First-principles data

formula; case; functional; remark; only stable charge state within the gap of amorphous InGaZnO4 [e]
V_O near the a-SiO2/a-InGaZnO4 interface; 0.7 Å into the amorphous InGaZnO4 from interface 2; TASK; "one site in one model; shallow levels aren't counted; a lower structure may be missing"; 2
an O vacancy near the interface of amorphous Al2O3 on amorphous InGaZnO4; 4.3 Å into the amorphous Al2O3 from interface 1, at a site bonded to 4 Al; r2SCAN; "one site in one model; shallow levels aren't counted; includes a wider rearrangement of the stack; a lower structure may be missing"; 2
Sn on Ga's site with added H near the interface of amorphous HfO2 on amorphous InGaZnO4; 6.2 Å into the amorphous InGaZnO4 from interface 1; HSE06; "one site in one model; shallow levels aren't counted"; 2